DFT results

## bare Cu(111), ordered monolayer of the alcohol C8H18O (R-OH → RO* + ½ H2, R = octyl), 3.64 molecules per nm², 1 per cell
optB88-vdW on rev-vdW-DF2 geometries results
remark: this kind of calculation missed its lab check; such changes were mostly too negative; noisy by about 0.05 eV
Φ_coated − Φ_uncoated: -1.44 eV

## adsorbate-free α-Al2O3(0001), ordered monolayer of the phosphonic acid C4H11O3P (R-PO(OH)2 → RPO3H* + H*, R = butyl, H* on a surface anion), 3.41 molecules per square nanometre, with 2 in the computational cell
r²SCAN+rVV10 on rev-vdW-DF2 geometries results
remark: this kind of calculation missed its lab check; such changes were mostly too negative; protons moved, so the layer isn't quite the equation's product; includes a rearrangement of the surface
Φ_coated − Φ_uncoated (step in E_vac at zero band bending): -0.44 eV